DFT results

cubic In₄CdMgO₈ (F4̄3m, cubic) by PBEsol+D3(BJ) -> excess enthalpy over a mechanical mixture of Fd3̄m CdIn₂O₄ and Fd3̄m MgIn₂O₄ 9.454 meV/atom